Formula  Space group  Method  Remark  Result
GdVO4  I41/amd  r²SCAN+U  -  calculated V(dE_g/dV) -1.07 eV; pressure coefficient of the energy gap (dE_g/dp) 8.1 meV per GPa; calculated change in the minimum direct gap per unit volumetric strain -1.07 eV; increase in the magnetic moments when the cell volume grows by 1% 0.01 %
rhombohedral ErOSi  R3̄m, rhombohedral  r²SCAN+rVV10  4f levels left out  calculated V(dE_g/dV) 1.36 eV; pressure coefficient of the energy gap (dE_g/dp) -11.2 meV per GPa; calculated change in the minimum direct gap per unit volumetric strain -1.10 eV
tetragonal BPSi₂  I4̄2d, tetragonal  r2SCAN  -  calculated V(dE_g/dV) 1.91 eV; pressure coefficient of the energy gap (dE_g/dp) -15.2 meV per GPa; calculated change in the minimum direct gap per unit volumetric strain 1.91 eV
alpha-PbO2-type GeO₂  -  r2SCAN  -  calculated V(dE_g/dV) -14.46 eV; pressure coefficient of the energy gap (dE_g/dp) 55.1 meV per GPa; calculated change in the minimum direct gap per unit volumetric strain -14.46 eV